First-principles data

| crystal | symmetry | system | theory | result |
|---|---|---|---|---|
| Ta4ZnGaC2 | P-6m2 | (11-20) surface, 4.6 Å film | DFT (PBEsol) | electron work function 3.84 eV |
| Ir2Ni3Pt2 | C2/m | - | hybrid DFT (HSE06) | calculated E_gap 0.00 eV |
| Y5CuGa4 | P4/mmm | (101) surface, 6.8 Å film | DFT (r2SCAN) | electron work function 3.57 eV |
| ZrCo2Ni4 | I4/mmm | (101) surface, 7.3 Å film | DFT (r2SCAN) | electron work function 4.77 eV |